DFT results

When the (101) surface of C$_{20}$H$_{32}$CdN$_4$O$_6$S$_2$ (No. 2) (terminated by O (out of OH$_2$S), with H, H (out of CH$_3$), CH$_2$ (out of CH$_3$), H$_2$S (out of OH$_2$S) and N beneath, from the bulk band edges) is calculated with r2SCAN+rVV10, the conduction band minimum below the vacuum level is 3.14 eV. We ran HSE06 on the (110) surface of Br1 Cs1 F1 (No. 139) (Br1 Cs1 F1-terminated, with Br1 Cs1 F1 beneath, from the bulk band edges) and found that its conduction band minimum below the vacuum level is 2.74 eV. We ran HSE06 on the (101) surface of Cu1 In1 S1 Se1 (No. 24) (S-terminated, with In beneath, from the bulk band edges) and found that its conduction band minimum below the vacuum level is 4.92 eV. We ran r²SCAN on the (01-12) surface of C1 F2 La2 (No. 164) (LaF-terminated, with C beneath, from the bulk band edges) and found that its conduction band minimum below the vacuum level is 1.81 eV.